{"formula": "amorphous InGaZnO4 with 6.9 OH per nm²", "case": "band of the Mo-O stretch of O bonded to Mo (the lower in wavenumber of 2 such; one mode per cell) at the reacting site after the step O-H* + O-MoO2Cl* → (O)2MoO2* + HCl (earlier: MoO2Cl2 binds at O-H and loses Cl as HCl), 1.2 nm² cell", "xc": "r2SCAN+rVV10", "remark": "one small patch, and a learned potential made the glass; the product may have lower forms", "mean length of the stretching bonds [Å]": 1.731, "Cartesian force constant between the bond's two atoms (along the bond) [eV/Å²]": 40.7}
{"formula": "a-InGaZnO (In:Ga:Zn = 5:1:6)", "case": "O atom (bonded to 1 In and 3 Zn; 3.70 Å from the defect) at interstitial H (charge -1; as H on metal; nearest metals Zn at 1.7 Å, Zn at 1.8 Å, Zn at 2.9 Å, Zn at 2.9 Å and In at 3.1 Å)", "xc": "r2SCAN", "remark": "not checked against measurements; a learned potential made the glass; usually not the lowest form at this charge; without the cell's charged background, about 0.2 eV higher per unit of positive charge; with the core hole its sign may differ", "initial-state O 1s binding-energy shift (relative to its element's mean in the defect-free film) [eV]": -0.27, "initial-state O 1s binding-energy shift (relative to the same atom without the defect) [eV]": -0.08}